Task: estimate the hybrid DFT (HSE06) result for TaPd (P4/nmm).
Answer: elastic stiffness constant C13 174.4 GPa, elastic stiffness constant C33 292.8 GPa, elastic stiffness constant C44 127.6 GPa and VRH Poisson's ratio 0.322

Task: estimate the DFT (r2SCAN) result for ordered Sn0.2Si0.8C (P3m1).
Answer: elastic stiffness constant C13 57.27 GPa, elastic stiffness constant C33 512.0 GPa, elastic stiffness constant C44 134.3 GPa, VRH Poisson's ratio 0.182, HV (empirical estimate) 24.65 GPa and polycrystalline longitudinal elastic wave velocity vl 9.959 km/s

Q: What does DFT (PBEsol) give for Al5As4Bi (I-4)?
A: The elastic stiffness constant C13 is 49.27 GPa, the elastic stiffness constant C33 is 97.56 GPa, the elastic stiffness constant C44 is 45.83 GPa, the VRH Poisson's ratio is 0.271, the polycrystalline longitudinal elastic wave velocity vl is 5.075 km/s and the polycrystalline transverse sound velocity is 2.845 km/s.

Q: What does DFT (PBEsol) give for MnNbZn6 (P4/mmm)?
A: The elastic stiffness constant C13 is 99.62 GPa, the elastic stiffness constant C33 is 190.9 GPa, the elastic stiffness constant C44 is 95.17 GPa, the maximum spin magnetic moment on a single atom is 2.532 Bohr magnetons, the VRH Poisson's ratio is 0.259 and the polycrystalline longitudinal elastic wave velocity vl is 5.237 km/s.

Task: estimate the DFT (PBEsol) result for Hf2CrAg (P4/mmm).
Answer: elastic stiffness constant C13 117.0 GPa, elastic stiffness constant C33 150.7 GPa, elastic stiffness constant C44 51.36 GPa, VRH Poisson's ratio 0.366, polycrystalline longitudinal elastic wave velocity vl 3.936 km/s and polycrystalline transverse sound velocity 1.810 km/s

Q: What does DFT (r2SCAN) give for LaCsSe2 (R-3m)?
A: The elastic stiffness constant C13 is 20.62 GPa, the elastic stiffness constant C33 is 57.77 GPa, the elastic stiffness constant C44 is 18.99 GPa, the VRH Poisson's ratio is 0.263, the polycrystalline longitudinal elastic wave velocity vl is 3.471 km/s and the polycrystalline transverse sound velocity is 1.967 km/s.

Task: estimate the hybrid DFT (HSE06) result for CaCu2Ga (R-3m).
Answer: elastic stiffness constant C13 15.97 GPa, elastic stiffness constant C33 77.93 GPa, elastic stiffness constant C44 16.35 GPa, VRH Poisson's ratio 0.262, polycrystalline longitudinal elastic wave velocity vl 4.399 km/s and polycrystalline transverse sound velocity 2.497 km/s

Task: estimate the DFT (PBEsol) result for HfPtO4 (I41md).
Answer: elastic stiffness constant C13 205.6 GPa, elastic stiffness constant C33 394.8 GPa, elastic stiffness constant C44 87.03 GPa, VRH Poisson's ratio 0.347, polycrystalline longitudinal elastic wave velocity vl 5.796 km/s and polycrystalline transverse sound velocity 2.807 km/s

Q: What does DFT (PBEsol) give for In2Al4As3P3 (P3m1)?
A: The elastic stiffness constant C13 is 40.03 GPa, the elastic stiffness constant C33 is 140.2 GPa, the elastic stiffness constant C44 is 32.20 GPa, the VRH Poisson's ratio is 0.282, the HV (empirical estimate) is 5.596 GPa and the polycrystalline longitudinal elastic wave velocity vl is 5.599 km/s.

Task: estimate the DFT (PBEsol) result for CdScPS (R3m).
Answer: elastic stiffness constant C13 51.94 GPa, elastic stiffness constant C33 94.51 GPa, elastic stiffness constant C44 8.92 GPa, VRH Poisson's ratio 0.412, polycrystalline longitudinal elastic wave velocity vl 4.633 km/s and polycrystalline transverse sound velocity 1.791 km/s

Task: estimate the DFT (PBEsol) result for La2FeIr4Ge3 (P-4m2) (remark: not the ground state).
Answer: elastic stiffness constant C13 132.7 GPa, elastic stiffness constant C33 236.9 GPa, elastic stiffness constant C44 61.25 GPa, maximum spin magnetic moment on a single atom 2.530 Bohr magnetons, VRH Poisson's ratio 0.341 and polycrystalline longitudinal elastic wave velocity vl 4.480 km/s

Task: estimate the hybrid DFT (HSE06) result for CaSrSTe (R3m).
Answer: elastic stiffness constant C13 28.89 GPa, elastic stiffness constant C33 76.72 GPa, elastic stiffness constant C44 34.97 GPa, VRH Poisson's ratio 0.235, polycrystalline longitudinal elastic wave velocity vl 4.544 km/s and polycrystalline transverse sound velocity 2.675 km/s

Task: estimate the DFT (r2SCAN) result for Fe2WCSn (P4/mmm) (on the lattice of Fe2CrCSn).
Answer: elastic stiffness constant C13 120.6 GPa, elastic stiffness constant C33 606.4 GPa, elastic stiffness constant C44 91.34 GPa, maximum spin magnetic moment on a single atom 2.086 Bohr magnetons, VRH Poisson's ratio 0.290 and polycrystalline longitudinal elastic wave velocity vl 6.050 km/s

Q: What does hybrid DFT (HSE06) give for HfRuGe (P-6m2) (on the lattice of NbRuGe)?
A: The elastic stiffness constant C13 is 155.2 GPa, the elastic stiffness constant C33 is 404.8 GPa, the elastic stiffness constant C44 is 51.65 GPa, the VRH Poisson's ratio is 0.367, the polycrystalline longitudinal elastic wave velocity vl is 5.348 km/s and the polycrystalline transverse sound velocity is 2.452 km/s.

Task: estimate the DFT (r2SCAN) result for Cd5OS4 (I-4m2).
Answer: elastic stiffness constant C13 61.13 GPa, elastic stiffness constant C33 69.34 GPa, elastic stiffness constant C44 22.83 GPa, VRH Poisson's ratio 0.388, polycrystalline longitudinal elastic wave velocity vl 4.204 km/s and polycrystalline transverse sound velocity 1.800 km/s

Q: What does DFT (PBEsol) give for Ba4PbO5 (I4/m)?
A: The elastic stiffness constant C13 is 50.63 GPa, the elastic stiffness constant C33 is 141.6 GPa, the elastic stiffness constant C44 is 33.15 GPa, the VRH Poisson's ratio is 0.299, the polycrystalline longitudinal elastic wave velocity vl is 4.354 km/s and the polycrystalline transverse sound velocity is 2.332 km/s.

Task: estimate the DFT (r2SCAN) result for CsMg4SbBi2 (P4/mmm).
Answer: elastic stiffness constant C13 10.60 GPa, elastic stiffness constant C33 32.28 GPa, elastic stiffness constant C44 11.97 GPa, VRH Poisson's ratio 0.220, polycrystalline longitudinal elastic wave velocity vl 3.031 km/s and polycrystalline transverse sound velocity 1.817 km/s

Q: What does rVV10 give for Mn6GaGe (P4/mmm) (remark: not the ground state)?
A: The elastic stiffness constant C13 is 161.4 GPa, the elastic stiffness constant C33 is 186.2 GPa, the elastic stiffness constant C44 is 130.9 GPa, the maximum spin magnetic moment on a single atom is 1.740 Bohr magnetons, the MAE (positive for easy axis) is 0.167 meV atom⁻¹ and the MCA energy density (+ easy axis, − easy plane) is 2.190 MJ/m³.

Task: estimate the DFT (PBEsol) result for KHfTe2 (R3m).
Answer: elastic stiffness constant C13 26.89 GPa, elastic stiffness constant C33 65.30 GPa, elastic stiffness constant C44 23.85 GPa, VRH Poisson's ratio 0.266, polycrystalline longitudinal elastic wave velocity vl 3.182 km/s and polycrystalline transverse sound velocity 1.797 km/s

Task: estimate the DFT (PBEsol) result for Ni2CuSn (P4/mmm).
Answer: elastic stiffness constant C13 147.0 GPa, elastic stiffness constant C33 226.5 GPa, elastic stiffness constant C44 88.50 GPa, VRH Poisson's ratio 0.328, polycrystalline longitudinal elastic wave velocity vl 5.175 km/s and polycrystalline transverse sound velocity 2.617 km/s

Task: estimate the DFT (r2SCAN) result for In2Al4As5P (P3m1).
Answer: elastic stiffness constant C13 34.70 GPa, elastic stiffness constant C33 151.7 GPa, elastic stiffness constant C44 31.50 GPa, VRH Poisson's ratio 0.270, HV (empirical estimate) 5.845 GPa and polycrystalline longitudinal elastic wave velocity vl 5.372 km/s

Task: estimate the DFT (LDA) result for MnRu2In3 (P4/mmm).
Answer: elastic stiffness constant C13 140.8 GPa, elastic stiffness constant C33 223.9 GPa, elastic stiffness constant C44 97.73 GPa, maximum spin magnetic moment on a single atom 2.902 Bohr magnetons, MAE (positive for easy axis) -0.078 meV atom⁻¹ and MCA energy density (+ easy axis, − easy plane) -0.796 MJ/m³

Q: What does DFT (r2SCAN) give for Fe3CoNi12 (P4/mmm)?
A: The elastic stiffness constant C13 is 165.0 GPa, the elastic stiffness constant C33 is 306.9 GPa, the elastic stiffness constant C44 is 145.0 GPa, the maximum spin magnetic moment on a single atom is 3.214 Bohr magnetons, the VRH Poisson's ratio is 0.290 and the polycrystalline longitudinal elastic wave velocity vl is 6.275 km/s.

Q: What does DFT (r2SCAN) give for Ni9ZnBi2 (P4/mmm) (on the lattice of Ni9ZnSb2)?
A: The elastic stiffness constant C13 is 179.8 GPa, the elastic stiffness constant C33 is 276.9 GPa, the elastic stiffness constant C44 is 105.1 GPa, the maximum spin magnetic moment on a single atom is 0.499 Bohr magnetons, the VRH Poisson's ratio is 0.329 and the polycrystalline longitudinal elastic wave velocity vl is 5.322 km/s.